Calculations on rhombohedral Ca$_{3}$NbO$_{6}$ in R-3 with r2SCAN yield a crystal density of 3.58 g/cm3, an energy relative to competing phases of 99 meV/atom, a cohesion energy of 5.95 eV per atom and an electronic density of states at the Fermi level N(E$_{F}$) of 0.75 per eV per atom.
As measured, CrTi3S6 (phase not stated) has a saturation moment per atom of 0.073 μB (saturation moment, per intercalated metal atom). With r2SCAN, we obtain for rhombohedral CrTi$_{3}$S$_{6}$ in R-3 a net spin moment of 0.00 Bohr magnetons per atom.
In the lab, NH4Fe(SO4)2 (phase not stated) shows a density of 2.49 g/cm³ (295 K). With r2SCAN+U+rVV10, we obtain for rhombohedral NH$_{4}$Fe(SO$_{4}$)$_{2}$ in R3 a crystal density of 2.80 g/cm3 and an energy relative to competing phases of -23 meV/atom.
With r2SCAN, we obtain for orthorhombic Mg$_{6}$Ge$_{2}$Si in Immm an incompressibility of 57 GPa.
With HSE06, we obtain for a neutral vacant O site in orthorhombic Y$_{2}$CrSbO$_{7}$ in Imma an E$_{f}$(V$_{X}$) for the most electronegative element X of 3.76 eV and a change in net spin moment caused by a single vacancy of 0.00 μB.
With r2SCAN, we obtain for trigonal Ti$_{3}$C$_{2}$N in P-3m1 a net spin moment of 0.00 Bohr magnetons per atom.
With r2SCAN, we obtain for tetragonal titanium(III) phosphide in I4$_{1}$md a mean atomic volume of 15.6 A^3/atom.
Calculations on La2NiSn6 in Amm2 with r2SCAN yield an incompressibility of 65 GPa.
Calculations on orthorhombic CaTi$_{2}$SnO$_{6}$ in Amm2 with r2SCAN yield a net spin moment of 0.00 Bohr magnetons per atom.
With r2SCAN, we obtain for the (111) surface of Fe3In3Sn4 in Im-3m a work function φ of 4.17 eV.
Calculations on orthorhombic MgSn$_{2}$O$_{5}$ in Cmcm with r2SCAN yield a heat of formation of -2.09 eV per atom.
Calculations on tetragonal PrMn$_{2}$Si$_{2}$ in I4/mmm with PBEsol+DMFT at 600 K with a fixed double counting (remark: 4f levels left out; 4f moments left out) yield a DMFT magnetic-ion character of the band-edge states (lesser of the two edge values, 0 if there is no gap or a broad band defines it) of 0.00 % and a DMFT lasting moment m averaged over the Mn sites of 2.93 μB.
Calculations on monoclinic YI$_{2}$Cl in C2/m with r2SCAN+rVV10 yield a crystal density of 3.93 g/cm3, an energy relative to competing phases of 26 meV/atom and a cohesion energy of 4.10 eV per atom.
Calculations on the (111) surface of Mn2ZnN in Cmcm with r2SCAN yield a surface energy per unit area of 1.18 J/m².
With r2SCAN+rVV10, we obtain for tetragonal ordered Hg$_{0.25}$Cd$_{0.75}$Te in I-42m a heat of formation of -0.42 eV per atom.
Calculations on tetragonal Pt$_{7}$InSi$_{2}$ in I4/mmm with r2SCAN yield an incompressibility of 223 GPa.
Experimentally, BAs (F-43m) has a band gap of 1.81 eV (cubic). With HSEsol, we obtain for cubic boron monoarsenide a computed E$_{g}$ of 1.75 eV.
With r2SCANh, we obtain for tetragonal MgHfN$_{2}$ in I4$_{1}$/amd a computed smallest direct band-gap energy E$_{g}$,dir of 1.81 eV, a crystal density of 8.62 g/cm3 and an energy relative to competing phases of -169 meV/atom.
Calculations on tetragonal Sr$_{2}$Nb$_{5}$O$_{9}$ in P4/mmm with the RPA on formation and cohesion (on r2SCAN's orbitals) yield a cohesive energy E$_{coh}$ from ACFDT-RPA of 6.47 eV per atom and a RPA-calculated E$_{form}$ of -2.724 eV per atom.
With r2SCAN, we obtain for tetragonal NaCuO in I4/mmm a net spin moment of 0.00 Bohr magnetons per atom.
Calculations on orthorhombic PtVO$_{4}$ in Cmmm with r2SCAN yield a heat of formation of -1.65 eV per atom.
Calculations on CuC2H3PO3·H2O in P21/c with the RPA on the spins' coupling (on r2SCAN+U's orbitals) (remark: too small to rank the orders) yield a RPA ferromagnetic stabilization energy of 0.0 meV per magnetic atom.
With r2SCAN, we obtain for triclinic Li$_{2}$YS$_{3}$ in P-1 a mean atomic volume of 19.8 A^3/atom.
With r2SCAN, we obtain for cubic GdNi$_{4}$Cd in F-43m a net spin moment of 1.04 Bohr magnetons per atom.
Calculations on tetragonal Tl$_{2}$HgGeTe$_{4}$ in I-42m with r2SCAN+rVV10 yield a net spin moment of 0.00 Bohr magnetons per atom.
With PBEsol, we obtain for YCr2B6 in Immm a mean atomic volume of 9.0 A^3/atom.
Calculations on tetragonal Rb$_{2}$CdGeTe$_{4}$ in I-42m with r2SCAN+rVV10 yield a shear modulus of 12 GPa and a modulus of elasticity of 29 GPa.
Calculations on the (3 0 1) surface of orthorhombic YNiSn$_{3}$ in Pbcm (spin-paired calculation) with r2SCAN (remark: perhaps lowered by a distortion) yield a surface energy per unit area of 0.94 J/m².
Calculations on rhombohedral MgAl$_{10}$O$_{16}$ in R3m with r2SCAN+rVV10 yield a net spin moment of 0.00 Bohr magnetons per atom.
With r2SCAN+rVV10, we obtain for the (210) surface of Ca3PBr3 in Pm-3m a surface energy per unit area of 0.66 J/m².
With r2SCAN, we obtain for rhombohedral Fe$_{3}$Zn$_{2}$ in R-3m a heat of formation of 0.17 eV per atom.
With r2SCAN, we obtain for triclinic Li$_{4}$ZrNbTe$_{2}$O$_{12}$ in P1 a crystal density of 5.11 g/cm3, an energy relative to competing phases of 61 meV/atom, a cohesion energy of 5.02 eV per atom and an electronic density of states at the Fermi level N(E$_{F}$) of 0.12 per eV per atom.